DFT results

HfW<sub>3</sub>N<sub>2</sub> (P4mm, No. 99), Bi replacing W (site 3 of 3), 16.7% Bi | DFT-PBEsol | density of states within about 0.4 eV of the Fermi energy 0.429 states/eV per atom
Zr<sub>3</sub>O (R-3c, No. 167), Bi replacing Zr, 1 in 24 | HISS | density of states within about 0.4 eV of the Fermi energy 0.402 states/eV per atom
AuCu<sub>14</sub>Zn (Amm2, No. 38) | DFT (LDA) | density of states within about 0.4 eV of the Fermi energy 0.286 states/eV per atom
LaCuPdSb2 (P4/nmm), neutral Cu-on-Sb antisite (4-fold site), 40-atom cell | DFT-HSE06 | density of states within about 0.4 eV of the Fermi energy 0.327 states/eV per atom
Ag<sub>6</sub>SnSb (P4/mmm, No. 123), neutral vacant Sb site, 32-atom cell | WC | density of states within about 0.4 eV of the Fermi energy 0.297 states/eV per atom
In<sub>2</sub>TeSe (R-3m, No. 166), P replacing Se, 1 in 7 | mBEEF | density of states within about 0.4 eV of the Fermi energy 0.430 states/eV per atom
MgSc<sub>4</sub>Ir<sub>2</sub>Cu (R-3m, No. 166), neutral Cu antisite on the Ir site, 32-atom cell | DFT-HSE06 | density of states within about 0.4 eV of the Fermi energy 0.525 states/eV per atom
Ti<sub>2</sub>AlN MAX phase, Ag replacing Al, 25% Ag | v2-sregTM | density of states within about 0.4 eV of the Fermi energy 0.470 states/eV per atom
Sc<sub>3</sub>SnN<sub>2</sub> (P6<sub>3</sub>/mmc, No. 194), O replacing N, 1 in 12 | SG4 | density of states within about 0.4 eV of the Fermi energy 0.272 states/eV per atom
alpha-molybdenum diboride, Lu replacing Mo, 25% Lu | r2SCAN+SOC | density of states within about 0.4 eV of the Fermi energy 0.380 states/eV per atom
Ga<sub>6</sub>Al<sub>2</sub>N<sub>5</sub>As<sub>3</sub> (P1, No. 1), neutral native As interstitial, 32-atom cell | DFT-r2SCAN | density of states within about 0.4 eV of the Fermi energy 0.081 states/eV per atom
Sr2LaCu9 (C2/m), Li substituting for Cu (site 3 of 3), 1 in 27 | DFT-r2SCAN | density of states within about 0.4 eV of the Fermi energy 0.505 states/eV per atom